Computed values

According to r2SCAN meta-GGA, the (001) facet of monoclinic GdTa3O9 (space group C2/m, #12) (top layer Gd, then 2 O, from the bulk band edges) has an EA of 2.97 eV.
At the HSE06 hybrid DFT level, Zr incorporated on the Pr sublattice in triclinic Rb3Pr3P4S16 (space group P-1, #2) (Wyckoff 2i, at 0.27 0.98 0.53 in direct coordinates) (remark: 4f levels left out) shows a donor level (+1/0) above E_v of 2.11 eV and a donor level (+1/0) below E_c of 1.16 eV.
At the r2SCAN with HSE06 band edges level, N on S's site in AgGaSiS4 (space group I-4) (in the growth that favours it most) (remark: further charges may be stable) shows a defect formation enthalpy with the Fermi energy at midgap of 2.06 eV.
At the r2SCAN+U level, the (100) surface of Ba2CoMoO6 (space group Fm-3m) (ending in CoMoO4 over O, from the bulk band edges) shows an ionisation energy of 6.30 eV.
At the r2SCAN meta-GGA level, a random alloy of Sr0.083Ca0.917Ta2O6 (space group Pnma) shows a ΔH_f of -3.29 eV/atom.
At the DD-RSH-CAM level, F on Se's site in BaLaAuTeSe2 (space group Cmcm) shows a transition level (+1/−1) above E_v of 1.45 eV and a transition level (+1/−1) below E_c of 0.48 eV.
According to r2SCAN meta-GGA, the (001) facet of orthorhombic WO3 (space group P2_12_12_1, #19) (top layer O, then WO2, from the bulk band edges) has an ionisation energy of 8.29 eV.
According to r2SCAN meta-GGA, the (10-10) facet of hexagonal CaGa2As2 (space group P6_3/mmc, #194) (top layer Ga (out of GaAs), then As (out of GaAs) and Ca, from the bulk band edges) has an ionisation energy of 2.92 eV.